DFT results

Q: What does PBE0-D3(BJ) give for the gas-phase reaction NiCl2(CO) → NiCl2 + CO (remark: a ground state's spin is unsure)?
A: The initial-state Ni-C bond length for the ligand that is lost is 1.959 Å, the total Wiberg-Mayer bond order to the leaving ligand is 0.42, the relaxed force constant (1/compliance constant) of the scissile bond is 98 N/m, the Bader fragment charge of the leaving ligand before dissociation is 0.07 e and the vertical bond dissociation energy, electronic energy only is 75 kJ/mol.